DFT results

According to PBE+D3(BJ), SnSSe (space group P-6m2) has an average volume per atom of 22.9 Å^3/atom.
According to PBE+D3(BJ), AgCuAu2Sn2 (space group Immm) (+0.75% uniaxial strain along [001]) has an average volume per atom of 19.2 Å^3/atom.
At the PBE+D3(BJ) level, BiSbTe3 (space group Cm) shows an average volume per atom of 31.8 Å^3/atom.
At the DFT-PBEsol level, LiBaGaP2 (space group I-4m2) shows an average volume per atom of 20.5 Å^3/atom.
According to GFN1-xTB (tight binding), PbGeSi4N8 (space group Pm) has an average volume per atom of 12.7 Å^3/atom.
At the DFT-PBE level, Ga2Al2NP3 (space group P1) shows an average volume per atom of 17.9 Å^3/atom.
At the DFT-PBE level, KScNb2O6 (space group P4/mmm) (at 15 GPa) shows an average volume per atom of 11.9 Å^3/atom.
According to rVV10, Mn2SbPSe6 (space group R3) (biaxial ε∥ = -2.4%, (0001) plane) has an average volume per atom of 24.0 Å^3/atom.